{"compound": "bare copper(111)", "system": "reaction [C6H6N]* + AlCl3 → Cl* + [C6H6N]AlCl2 at a full inhibitor layer of aniline (bound by aniline → C6H6N* + ½ H2; 5.4 per nm²), cell footprint 1.48 nm², gas pressure set to 10 Pa", "method": "transition-state theory on r2SCAN+rVV10", "remark": "not checked against measurements; a lower path may exist; a surface atom is drawn up, over an unknown barrier; an inhibitor lifts off the surface, over an unknown barrier; from a constrained structure, not a true saddle; includes a rearrangement of the surface; the final products' energy is unknown; with estimated vibrations", "log10 of the net rate per site in s⁻¹ at 150 °C, ignoring competing reactions": -24.3, "log10 of the net rate per site in s⁻¹ at 250 °C, ignoring competing reactions": -19.5, "log10 of the net rate per site in s⁻¹ at 350 °C, ignoring competing reactions": -16.3}
{"compound": "amorphous SiO₂ film surface with an areal OH density of 4.1/nm²", "system": "reaction [C6H5O]* + Ru(tmm)(CO)3 → [C6H5O]Ru(tmm)(CO)2* + CO (Ru(tmm)(CO)3 = tricarbonyl(trimethylenemethane)ruthenium) at a full inhibitor layer of phenol (bound by phenol + OH* → C6H5O* + H2O; 4.1 per nm²), cell footprint 1.45 nm², gas pressure set to 10 Pa", "method": "transition-state theory on ωB97M-V//r2SCAN+rVV10", "remark": "not checked against measurements; from a constrained structure, not a true saddle; one patch of a glass that a learned potential made; the final products' energy is unknown; the slab has a lower form; with estimated vibrations", "log10 of the net rate per site in s⁻¹ at 150 °C, ignoring competing reactions": -47.7, "log10 of the net rate per site in s⁻¹ at 250 °C, ignoring competing reactions": -38.9, "log10 of the net rate per site in s⁻¹ at 350 °C, ignoring competing reactions": -32.9}
{"compound": "amorphous HfO₂ film surface with an areal OH density of 6.7/nm²", "system": "reaction O-H* + B2H6 → O-B2H5* + H2, cell footprint 1.19 nm², gas pressure set to 10 Pa", "method": "transition-state theory on r2SCAN+rVV10", "remark": "this method missed its lab check on sticking probabilities; a lower path may exist; one patch of a glass that a learned potential made; other bonds change too", "log10 of the net rate per site in s⁻¹ at 150 °C, ignoring competing reactions": -1.6, "log10 of the net rate per site in s⁻¹ at 250 °C, ignoring competing reactions": -1.2, "log10 of the net rate per site in s⁻¹ at 350 °C, ignoring competing reactions": -1.0, "log10 of the net rate per site in s⁻¹ at 450 °C, ignoring competing reactions": -0.9}
{"compound": "amorphous Al₂O₃ film surface with an areal OH density of 7.2/nm²", "system": "reaction [C2H3O2]* + Mo(PhEt)2 → [C2H3O2]Mo(PhEt)* + PhEt (Mo(PhEt)2 = bis(ethylbenzene)molybdenum) at a full inhibitor layer of acetic acid (bound by AcOH + OH* → C2H3O2* + H2O; 5.4 per nm²), cell footprint 1.11 nm², gas pressure set to 10 Pa", "method": "transition-state theory on HSE06-D3(BJ)//r2SCAN+rVV10", "remark": "not checked against measurements; an unconfirmed saddle; one patch of a glass that a learned potential made; the reference layer relaxed to a lower form; the slab has a lower form; with estimated vibrations", "log10 of the net rate per site in s⁻¹ at 150 °C, ignoring competing reactions": -11.7}
{"compound": "bare molybdenum(110)", "system": "reaction C2H5S* → C2H5* + S* at a full inhibitor layer of diethyl disulfide (bound by Et2S2 → 2 C2H5S*; 2.6 per nm²), supercell area of 1.54 nm²", "method": "transition-state theory on optB88-vdW//r2SCAN+rVV10", "remark": "r2SCAN+rVV10 missed its lab check on layers' densities and losses; the loss may only thin the layer; the product can fall back, so it assumes a further step that takes 1 s; the products may lie far above their lowest places; with estimated vibrations", "log10 of the net rate per site in s⁻¹ at 150 °C, ignoring competing reactions": 7.6, "log10 of the net rate per site in s⁻¹ at 250 °C, ignoring competing reactions": 6.2, "log10 of the net rate per site in s⁻¹ at 350 °C, ignoring competing reactions": 5.2, "log10 of the net rate per site in s⁻¹ at 450 °C, ignoring competing reactions": 4.4}
{"compound": "bare (100) face of TiN", "system": "reaction MoO2Br2 → MoO2Br* + Br* at a full inhibitor layer of butanethiol (bound by BuSH → C4H9S* + ½ H2; 5.6 per nm²), cell footprint 1.78 nm², gas pressure set to 10 Pa", "method": "transition-state theory on optB88-vdW//r2SCAN+rVV10", "remark": "not checked against measurements; from a constrained structure, not a true saddle; other bonds change too; the inhibitors move aside, over an unknown barrier; the reference layer relaxed to a lower form; the top is only an upper limit; the top may be a constrained point on the way into the layer; with estimated vibrations", "log10 of the net rate per site in s⁻¹ at 250 °C, ignoring competing reactions": -10.9, "log10 of the net rate per site in s⁻¹ at 400 °C, ignoring competing reactions": -8.8}
{"compound": "bare ruthenium(0001)", "system": "reaction C2H5S* → C2H4 + SH* at a full inhibitor layer of diethyl sulfide (bound by Et2S → C2H5S* + C2H5*; 2.5 per nm²), supercell area of 1.57 nm²", "method": "transition-state theory on optB88-vdW//r2SCAN+rVV10", "remark": "r2SCAN+rVV10 missed its lab check on layers' densities and losses; the loss may only thin the layer; the reference surface relaxed to a lower form; with estimated vibrations", "log10 of the net rate per site in s⁻¹ at 150 °C, ignoring competing reactions": -2.2, "log10 of the net rate per site in s⁻¹ at 250 °C, ignoring competing reactions": 0.7, "log10 of the net rate per site in s⁻¹ at 350 °C, ignoring competing reactions": 2.7, "log10 of the net rate per site in s⁻¹ at 450 °C, ignoring competing reactions": 4.2}
{"compound": "bare W(110)", "system": "reaction Ru(tmm)(CO)3 → C7H5O3Ru* + H* (by C-H scission; Ru(tmm)(CO)3 = tricarbonyl(trimethylenemethane)ruthenium) at a full inhibitor layer of acetylacetone (enol) (bound by Hacac → C5H7O2* + ½ H2; 2.7 per nm²), 1.48 nm² cell, gas at 10 Pa", "method": "transition-state theory on rev-vdW-DF2//r2SCAN+rVV10", "remark": "not checked against measurements; an unconfirmed saddle; assumes that the H is carried off; the top may be a constrained point on the way into the layer; with estimated vibrations", "log10 of the net rate per site in s⁻¹ at 150 °C, ignoring competing reactions": -27.6, "log10 of the net rate per site in s⁻¹ at 250 °C, ignoring competing reactions": -23.0, "log10 of the net rate per site in s⁻¹ at 350 °C, ignoring competing reactions": -19.8}
{"compound": "amorphous WO₃ surface bearing 4.1 OH groups per square nanometer, a model of the native oxide on W metal", "system": "reaction C5H13O2Si* + H2 → C5H14O2Si + H* at a full inhibitor layer of trimethoxy(propyl)silane (bound by Si(nPr)(OMe)3 + H* → SiC5H13O2* + CH4O; 2.0 per nm²), cell footprint 1.46 nm², gas pressure set to 10 Pa", "method": "transition-state theory on optB88-vdW//r2SCAN+rVV10", "remark": "r2SCAN+rVV10 missed its lab check on layers' densities and losses; one patch of a glass that a learned potential made; the saddle covers only part of the step; with estimated vibrations", "log10 of the net rate per site in s⁻¹ at 150 °C, ignoring competing reactions": -27.3, "log10 of the net rate per site in s⁻¹ at 250 °C, ignoring competing reactions": -21.6, "log10 of the net rate per site in s⁻¹ at 350 °C, ignoring competing reactions": -17.7, "log10 of the net rate per site in s⁻¹ at 450 °C, ignoring competing reactions": -14.9}
{"compound": "(0001) face of 4H-SiC with a single hydrogen atom on every outermost silicon", "system": "reaction Si-H* + MoCl5 → Si-MoCl4* + HCl, cell footprint 0.98 nm², gas pressure set to 10 Pa", "method": "transition-state theory on HSE06-D3(BJ)//r2SCAN+rVV10", "remark": "r2SCAN+rVV10 missed its lab check on sticking probabilities; from a constrained structure, not a true saddle; on the hexagonally stacked one of this polytype's two terraces; with estimated vibrations", "log10 of the net rate per site in s⁻¹ at 150 °C, ignoring competing reactions": -12.7, "log10 of the net rate per site in s⁻¹ at 250 °C, ignoring competing reactions": -10.4, "log10 of the net rate per site in s⁻¹ at 350 °C, ignoring competing reactions": -8.8, "log10 of the net rate per site in s⁻¹ at 450 °C, ignoring competing reactions": -7.7}
{"compound": "bare cobalt(0001)", "system": "reaction [C4H9S]* + CoCp2 → C5H5* + [C4H9S]Co(C5H5) (CoCp2 = bis(cyclopentadienyl)cobalt) at a full inhibitor layer of butanethiol (bound by BuSH → C4H9S* + ½ H2; 6.1 per nm²), cell footprint 1.47 nm², gas pressure set to 10 Pa", "method": "transition-state theory on rev-vdW-DF2//r2SCAN+rVV10", "remark": "not checked against measurements; a structure isn't fully relaxed; an inhibitor lifts off the surface, over an unknown barrier; from a constrained structure, not a true saddle; its electronic state is in doubt; the final products' energy is unknown; with estimated vibrations", "log10 of the net rate per site in s⁻¹ at 150 °C, ignoring competing reactions": -54.4, "log10 of the net rate per site in s⁻¹ at 250 °C, ignoring competing reactions": -44.2, "log10 of the net rate per site in s⁻¹ at 350 °C, ignoring competing reactions": -37.3}
{"compound": "β-Si₃N₄(0001) surface terminated with 6.0 OH nm⁻² and 6.0 NH nm⁻²", "system": "reaction N-H* + Ru(C6H6)(chd) → N-Ru(C6H6)(chd·H)* (Ru(C6H6)(chd) = (benzene)(1,3-cyclohexadiene)ruthenium), cell footprint 1.50 nm², gas pressure set to 10 Pa", "method": "transition-state theory on ωB97M-V//r2SCAN+rVV10", "remark": "r2SCAN+rVV10 missed its lab check on sticking probabilities; a higher saddle may lie on the way; a lower path may exist; a spin crossing wasn't calculated; other bonds change too; the path runs on past a lower product; the product can fall back, so it assumes a further step that takes 1 s; the saddle may be that of another motion; the slab has a lower form; with estimated vibrations", "log10 of the net rate per site in s⁻¹ at 150 °C, ignoring competing reactions": -39.7, "log10 of the net rate per site in s⁻¹ at 250 °C, ignoring competing reactions": -34.9, "log10 of the net rate per site in s⁻¹ at 350 °C, ignoring competing reactions": -31.6, "log10 of the net rate per site in s⁻¹ at 450 °C, ignoring competing reactions": -29.3}